First-principles data

HSE06 gives a complex of O-site C and the Li interstitial in monoclinic HfO₂ (space group P2₁/c) (lowest-energy structure taken separately for each charge) (remark: not checked against measurements) a relaxation volume (charge -1, Fermi level at the valence band top) of 8.9 Å³, a relaxation volume (charge -1, Fermi level at the conduction band bottom) of 8.9 Å³, a slope of the formation energy with tensile biaxial strain in the (001) plane (charge -1, Fermi level at the valence band top) of -166 meV/% and a slope of the formation energy with tensile strain under uniaxial stress along [100] (charge -1, Fermi level at the valence band top) of -129 meV/%. HSE06 gives a complex of N-site O and interstitial N in GaN (lowest-energy structure taken separately for each charge) (remark: not checked against measurements) a relaxation volume (charge 0) of 10.4 Å³, a slope of the formation energy with tensile biaxial strain in the (001) plane (charge 0) of -105 meV/%, a slope of the formation energy with tensile strain under uniaxial stress along [100] (charge 0, minimum over orientations) of -54 meV/% and a slope of the formation energy with tensile strain under uniaxial stress along [100] (charge 0, maximum over orientations) of 1 meV/%. HSE06 predicts that a complex of Si-site P and a vacancy on the C sublattice in 3C-SiC (lowest-energy structure taken separately for each charge) (remark: not checked against measurements) has a relaxation volume (charge +1, Fermi level at the valence band top) of -2.4 Å³, a relaxation volume (charge +1, Fermi level at the conduction band bottom) of -2.8 Å³, a slope of the formation energy with tensile biaxial strain in the (001) plane (charge +1, Fermi level at the valence band top) of 46 meV/%, a slope of the formation energy with tensile strain under uniaxial stress along [110] (charge +1, Fermi level at the valence band top, minimum over orientations) of -61 meV/% and a slope of the formation energy with tensile strain under uniaxial stress along [110] (charge +1, Fermi level at the valence band top, maximum over orientations) of 109 meV/%. HSE06 gives interstitial Si in Si (lowest-energy structure taken separately for each charge) a relaxation volume (charge 0) of 12.5 Å³, a slope of the formation energy with tensile biaxial strain in the (001) plane (charge 0, minimum over orientations) of -125 meV/%, a slope of the formation energy with tensile biaxial strain in the (001) plane (charge 0, maximum over orientations) of -81 meV/%, a slope of the formation energy with tensile strain under uniaxial stress along [110] (charge 0, minimum over orientations) of -117 meV/% and a slope of the formation energy with tensile strain under uniaxial stress along [110] (charge 0, maximum over orientations) of 0 meV/%. r2SCAN gives a complex of Al-site Hf and N-site O in AlN (lowest-energy structure taken separately for each charge) (remark: not checked against measurements) a relaxation volume (charge -1, Fermi level at the valence band top) of 12.9 Å³, a relaxation volume (charge -1, Fermi level at the conduction band bottom) of 6.1 Å³, a slope of the formation energy with tensile biaxial strain in the (001) plane (charge -1, Fermi level at the valence band top) of -345 meV/%, a slope of the formation energy with tensile strain under uniaxial stress along [100] (charge -1, Fermi level at the valence band top, minimum over orientations) of -135 meV/% and a slope of the formation energy with tensile strain under uniaxial stress along [100] (charge -1, Fermi level at the valence band top, maximum over orientations) of -117 meV/%. HSE06 gives Al-site Mg in theta-Al₂O₃ (space group C2/m) (lowest-energy structure taken separately for each charge) (remark: not checked against measurements) a relaxation volume (charge -1, Fermi level at the valence band top) of 5.3 Å³, a relaxation volume (charge -1, Fermi level at the conduction band bottom) of -1.9 Å³, a slope of the formation energy with tensile biaxial strain in the (001) plane (charge -1, Fermi level at the valence band top) of -114 meV/% and a slope of the formation energy with tensile strain under uniaxial stress along [100] (charge -1, Fermi level at the valence band top) of -20 meV/%.